RPBE//rev-vdW-DF2 run on Rh(100): cyclo[C(CHCHO)CHCHCHCH]* → cyclo[C(CHCO)CHCHCHCH]* + H* finished: E_a from the adsorbed reactant = 0.60 eV, transition-state level on the energy profile, with the gas-phase reactant as zero = -2.04 eV
r2SCAN+rVV10//rev-vdW-DF2 run on the reaction CHN(CH)CH2CHN* → CHN(CH)CHCHN* + H* on Co/Si-terminated CoSi2(110) (remark: the same calculation in rev-vdW-DF2 missed its lab check) finished: E_a from the adsorbed reactant = 0.98 eV
RPBE//rev-vdW-DF2 run on reaction HfCpNCl2* → HfCpCl2* + N* on Hf/N-terminated HfN(100) (remark: the saddle has no imaginary mode on a rigid slab) finished: E_a from the adsorbed reactant = 2.04 eV
r2SCAN+rVV10//rev-vdW-DF2 run on the reaction CH3CH2OH* → CH2CH2OH* + H* on Mo(110) precovered with 10.7 CO per nm², 1.12 nm² cell (remark: the same calculation in rev-vdW-DF2 missed its lab check on clean surfaces' barriers; the barrier may be too high, as the path starts above the reactants' lowest state) finished: E_a from the adsorbed reactant = 1.07 eV, reverse E_a relative to isolated adsorbed products = 1.02 eV, transition-state level on the energy profile, with the gas-phase reactant as zero = 0.35 eV, change in transition-state energy from the clean surface, with both energies relative to the gas = 0.79 eV
r2SCAN+rVV10//rev-vdW-DF2 run on the reaction EtCpH* → (EtCp)* + H* on Ni/Si-terminated NiSi(111) precovered with 1.9 (EtCp) per nm², 1.54 nm² cell, EtCpH: 1-ethylcyclopentadiene (remark: the same calculation in rev-vdW-DF2 missed its lab check on clean surfaces' barriers) finished: E_a from the adsorbed reactant = 0.67 eV, reverse E_a relative to isolated adsorbed products = 1.26 eV
optB88-vdW//rev-vdW-DF2 run on CH3CH(CH3)OH* → CH3C(CH3)OH* + H* on Ru(0001) precovered with 1.3 hfac nm⁻², 1.59 nm² cell, hfac: hexafluoroacetylacetonate (remark: the same calculation in rev-vdW-DF2 missed its lab check on clean surfaces' barriers) finished: E_a from the adsorbed reactant = 1.07 eV
RPBE//rev-vdW-DF2 run on reaction Cu(dmap)2* → Cu(CH3N(CH3)CH2C(CH3)O)(dmap)* + H* on Al-terminated θ-CuAl2(001) precovered with 2.7 CH3CH(CH2)CH3 per nm², dmap being 1-dimethylamino-2-propoxide, 1.83 nm² cell, dmap: 1-dimethylamino-2-propoxide (remark: the surface itself rearranges; the layer rearranges into a higher form than its reference, and a lower one may exist; the search may have missed a lower arrangement of the layer) finished: E_a from the adsorbed reactant = 1.36 eV
rev-vdW-DF2 run on the reaction SiCl4* → SiCl3* + Cl* on Si-terminated tetragonal MoSi2(112) precovered with 14.5 F per nm², 1.24 nm² cell (remark: this method missed its lab check on clean surfaces' barriers; the surface itself rearranges; the layer has a lower arrangement that the search missed; the saddle has no imaginary mode on a rigid slab; may include a further rebuilding of the surface; the saddle is mainly another motion than the bond's breaking) finished: E_a from the adsorbed reactant = 3.19 eV
rev-vdW-DF2 run on reaction C2H2* → 2 CH* on Si/Ti-terminated C54-TiSi2(131) (axes a < b < c) (remark: this method missed its lab check) finished: E_a from the adsorbed reactant = 1.14 eV, transition-state level on the energy profile, with the gas-phase reactant as zero = -1.75 eV
optB88-vdW//rev-vdW-DF2 run on SiHCl3* → SiCl3* + H* elementary reaction on Si-terminated PtSi ((011) facet, axes b < a < c) with an F precoverage of 5.1 per nm², surface cell area 1.58 nm² (remark: the same calculation in rev-vdW-DF2 missed its lab check on clean surfaces' barriers) finished: E_a from the adsorbed reactant = 0.88 eV, transition-state level on the energy profile, with the gas-phase reactant as zero = 0.40 eV
rev-vdW-DF2 run on the reaction HCN* → CN* + H* on Al-terminated Ni2Al3(10-11) (remark: this method missed its lab check) finished: E_a from the adsorbed reactant = 1.40 eV, transition-state level on the energy profile, with the gas-phase reactant as zero = -1.07 eV
optB88-vdW//rev-vdW-DF2 run on the reaction Sc(N(CH3)2)3* → Sc(N(CH3)2)2* + N(CH3)2* on Al/Sc-terminated Al3Sc(111) precovered with 3.4 CH3CH(CH2)CH3 per nm², 2.03 nm² cell (remark: the same calculation in rev-vdW-DF2 missed its lab check on clean surfaces' barriers; the saddle has no imaginary mode on a rigid slab) finished: E_a from the adsorbed reactant = 1.42 eV, transition-state level on the energy profile, with the gas-phase reactant as zero = 0.34 eV
optB88-vdW//rev-vdW-DF2 run on H abstraction from adsorbed Ir(acac)3, giving Ir(CH3C(O)CC(CH3)O)(acac)2* and H*, on iridium(211) bearing an H precoverage of 5.5 nm⁻², 1.82 nm² cell, acac: acetylacetonate (remark: the same calculation in rev-vdW-DF2 missed its lab check on clean surfaces' barriers) finished: E_a from the adsorbed reactant = 1.05 eV, change in transition-state energy from the clean surface, with both energies relative to the gas = 1.58 eV
RPBE//rev-vdW-DF2 run on reaction Ni(CH2CHCH2)(Cp)* → Ni(CH2CHCH)(Cp)* + H* on Si-terminated NiSi2(111) precovered with 5.2 H per nm², surface cell area 1.15 nm² finished: E_a from the adsorbed reactant = 1.21 eV, transition-state level on the energy profile, with the gas-phase reactant as zero = 1.04 eV
rev-vdW-DF2 run on reaction Ta(NH3)Cp2* → Ta(NH2)Cp2* + H* on N-terminated ε-TaN(10-11) (remark: this method missed its lab check) finished: E_a from the adsorbed reactant = 0.79 eV
r2SCAN+rVV10//rev-vdW-DF2 run on the reaction Cu(hfac)* → Cu* + hfac* on Al/Cu-terminated η2-CuAl(001) (axes b < c < a), hfac: hexafluoroacetylacetonate (remark: the same calculation in rev-vdW-DF2 missed its lab check) finished: E_a from the adsorbed reactant = 1.15 eV
r2SCAN+rVV10//rev-vdW-DF2 run on reaction CO* → C* + O* on Al/Co-terminated CoAl(110) precovered with 6.6 AlCl per nm², surface cell area 0.91 nm² (remark: the same calculation in rev-vdW-DF2 missed its lab check on clean surfaces' barriers; the slab's lower magnetic state isn't used) finished: E_a from the adsorbed reactant = 2.11 eV, reverse E_a relative to isolated adsorbed products = 1.67 eV, change in transition-state energy from the clean surface, with both energies relative to the gas = 0.19 eV
r2SCAN+rVV10//rev-vdW-DF2 run on cleavage of Nb(CH3)3Cl2* into Nb(CH2)(CH3)2Cl2* + H* on a NbSi2(10-12) slab terminated by Si and pre-covered by 3.3 N(CH3)2 per nm², surface cell area 1.53 nm² (remark: the same calculation in rev-vdW-DF2 missed its lab check on clean surfaces' barriers; the layer rearranges into a higher form than its reference, and a lower one may exist; the search may have missed a lower arrangement of the layer) finished: E_a from the adsorbed reactant = 0.51 eV, transition-state level on the energy profile, with the gas-phase reactant as zero = -0.43 eV, change in transition-state energy from the clean surface, with both energies relative to the gas = 0.72 eV
rev-vdW-DF2 run on Ta(CH3)3Cl2(ads) → Ta(CH2)(CH3)2Cl2(ads) + H(ads) on TaSi2(10-12) (Si termination, Ta precoverage 17.7 nm⁻²), surface cell area 1.53 nm² (remark: this method missed its lab check on clean surfaces' barriers; the surface itself rearranges; it may split as it lands; the layer has a lower arrangement that the search missed) finished: E_a from the adsorbed reactant = 0.53 eV
r2SCAN+rVV10//rev-vdW-DF2 run on the reaction AlH(N(CH3)3)* → AlH* + N(CH3)3* on Al-terminated NiAl(100) (remark: the same calculation in rev-vdW-DF2 missed its lab check; only an estimate, as no saddle converged) finished: E_a from the adsorbed reactant = 1.07 eV
RPBE//rev-vdW-DF2 run on CHCN* → CH* + CN* on Al/Ru-terminated RuAl(110) finished: E_a from the adsorbed reactant = 0.51 eV
RPBE//rev-vdW-DF2 run on fragmentation of adsorbed SiClCH3 into CH3 and SiCl adspecies on Si-terminated Mo5Si3(110) finished: E_a from the adsorbed reactant = 1.66 eV
RPBE//rev-vdW-DF2 run on SiH3Cl(ad) → SiH2Cl(ad) + H(ad) on Co/Si-terminated CoSi(100) precovered with CO at 3.4 × 10¹⁴ cm⁻², surface cell area 1.17 nm² (remark: it may split as it lands) finished: E_a from the adsorbed reactant = 0.35 eV